Simulation summary

SCAN+rVV10 run on Ta₂CrSe₄Te₂ (P3m1, #156), selenium-site chlorine (site 4 of 4), 25% Cl substitution (remark: not the ground state; doubtful) finished: D(E) averaged from about 0.4 eV below to about 0.4 eV above E_F = 0.426 states/eV per atom
SCAN+rVV10 run on Co₂CuAl₃ intermetallic (P4/mmm, #123), copper-site nickel, 1/4 substitution finished: D(E) averaged from about 0.4 eV below to about 0.4 eV above E_F = 0.386 states/eV per atom
MS-B86bl run on iron silicide Fe₁₁Si₅ (Pm3̄m, #221), iron-site indium (next to 3 Fe and 5 Si), 9.09% In substitution finished: D(E) averaged from about 0.4 eV below to about 0.4 eV above E_F = 0.644 states/eV per atom, spin polarisation in the vicinity of the Fermi level = -7.61 %, net spin magnetization integrated over the cell = 17.74 μB, maximum atom-resolved spin moment = 2.651 μB
OFR2 run on titanium indium tin carbide Ti₄InSnC₂ (P6̄m2, #187), neutral titanium monovacancy (site 1 of 2), pure-element reservoirs, 32-atom supercell (remark: doubtful: it includes the strain energy of another functional's geometry) finished: E_f = 3.99 eV
PET-OMAD-S+D3(BJ) (machine-learned potential) run on Mg₂Hg₃Te₄Se (I4̄m2, #119) finished: mean atomic volume = 31.3 Å³ per atom
WC run on MnFeAl₄ intermetallic (P4/mmm, #123), (101) facet, 11.3 Å thick film finished: D(E) averaged from about 0.2 eV below to about 0.2 eV above E_F = 0.574 states/eV per atom, spin polarisation in the vicinity of the Fermi level = -56.24 %, maximum atom-resolved spin moment = 2.552 μB
r2SCAN meta-GGA run on Sn₂Ge₃Te₅ (010) (Cm, #8), 6.4 Å thick film (remark: doubtful: it includes the strain energy of another functional's geometry) finished: surface energy σ = 0.34 J/m2
rMS-RPBEl run on C40 vanadium disilicide (112̄0) (P6₄22, #181), 5.3 Å thick film finished: D(E) averaged from about 0.2 eV below to about 0.2 eV above E_F = 0.666 states/eV per atom
r2SCAN meta-GGA run on D019 trititanium aluminide, aluminum-site palladium, 1/6 substitution finished: substitution energy = 0.68 eV
r2SCAN+D3(BJ) run on Ga2PbBr6 (R3), neutral Br vacancy (site 2 of 2), 36-atom cell finished: net spin magnetization integrated over the cell = 1 μB, maximum atom-resolved spin moment = 0.203 μB
DFT (PBEsol) run on PtPd₆Au₂ intermetallic (C2/m, #12), neutral palladium monovacancy (next to 1 Au, 8 Pd and 3 Pt), pure-element reservoirs, 36-atom supercell finished: E_f = 1.41 eV
rVV10 run on sodium silver thallium selenide NaAg₂TlSe₂ (P3̄m1, #164), selenium-site arsenic, 1/18 substitution (remark: doubtful: it includes the strain energy of another functional's geometry) finished: substitution energy = 1.26 eV
r2SCAN meta-GGA run on La₆As₂SbP₃ (C2/m, #12) finished: formation energy = -1.77 eV per atom
r2SCAN+D3(BJ) run on chalcopyrite ZnSnP2 (I-42d), Ta substituting for Zn, 1 in 8 (remark: doubtful: the moment doesn't fit the electron count, so bands are partly filled on this k-mesh) finished: net spin magnetization integrated over the cell = 1.37 μB, maximum atom-resolved spin moment = 0.580 μB
optPBE-vdW run on zirconium copper arsenide Zr₆CuAs₂ (P6̄2m, #189), (101̄0) facet, 6.4 Å thick film finished: D(E) averaged from about 0.2 eV below to about 0.2 eV above E_F = 1.524 states/eV per atom
SCAN+rVV10 run on GeSiC3 (Cm), B substituting for C (site 6 of 6), 1 in 18 finished: D(E) averaged from about 0.4 eV below to about 0.4 eV above E_F = 0.073 states/eV per atom
vdW-DF2 run on tantalum nickel arsenide TaNi₇As₂ (I4/mmm, #139), neutral antisite tantalum on the nickel sublattice (12-fold site), pure-element reservoirs, 50-atom supercell (remark: doubtful: it includes the strain energy of another functional's geometry) finished: E_f = 2.01 eV
r2SCAN+D4 run on In4NP3 (P3m1), neutral P vacancy (site 3 of 3), 32-atom cell, from the pure elements (remark: doubtful) finished: E_f = 2.33 eV
r2SCAN0 run on thallium cadmium chloride (Imma, #74) finished: computed largest gap near E_F = 4.630 eV, computed occupied-unoccupied gap = 4.630 eV
r2SCAN meta-GGA run on niobium tungsten carbide Nb₅WC₃ (P3m1, #156), neutral carbon interstitial, pure-element reservoirs, 36-atom supercell finished: E_f = -1.02 eV
HSE06+D3(BJ) run on HfTeHI (R3m, #160), neutral antisite iodine on the tellurium sublattice, pure-element reservoirs, 28-atom supercell (remark: doubtful: it includes the strain energy of another functional's geometry) finished: E_f = 0.79 eV
DFT (PBEsol) run on TaTcIrAl intermetallic (F4̄3m, #216), (110) facet, 6.5 Å thick film finished: E_vac − E_F = 4.73 eV
optB86b-vdW run on V3Mo5N8 (P-3m1), neutral Mo vacancy (site 3 of 3), 32-atom cell, from the pure elements (remark: doubtful: it includes the strain energy of another functional's geometry) finished: E_f = 1.62 eV
DFT (PBEsol) run on Ca3RuO6 (R-3) finished: maximum atom-resolved spin moment = 1.126 μB
rVV10 run on Pt₄S₂Se₃Te₃ (Cm, #8), two-dimensional structure, 2-layer-thick film finished: computed band-gap energy = 0.00 eV
DFT (PBEsol) run on BaAg₂GeSe₃S (Cm, #8) finished: mean atomic volume = 25.1 Å³ per atom
r2SCAN-L run on NbIr (P4/mmm), Na substituting for Nb, 1 in 16 (remark: doubtful: it includes the strain energy of another functional's geometry) finished: substitution energy = 2.47 eV
DFT (PBEsol) run on Fr2CoF6 (Fm-3m) (remark: doubtful) finished: formation energy = -2.29 eV per atom
HISS run on Ta₈Co intermetallic (I4/mmm, #139), (110) facet, 20.3 Å thick film finished: D(E) averaged from about 0.2 eV below to about 0.2 eV above E_F = 0.681 states/eV per atom
HSEsol run on UHg₂ intermetallic (P6/mmm, #191), (112̄0) facet, 10.1 Å thick film finished: D(E) averaged from about 0.2 eV below to about 0.2 eV above E_F = 0.559 states/eV per atom, spin polarisation in the vicinity of the Fermi level = -21.32 %, maximum atom-resolved spin moment = 2.745 μB
PBEsol+DMFT run on Mn3Ga4 (R-3m), (0001) surface, 19.5 Å film finished: largest lasting magnetic moment of any d shell in the paramagnetic regime = 2.760 μB, max. instantaneous d moment = 3.103 μB
DFT-LDA run on In4Al2N5P (P3m1), C substituting for N (site 5 of 5), 1 in 15 (remark: doubtful: it includes the strain energy of another functional's geometry) finished: substitution energy = 3.01 eV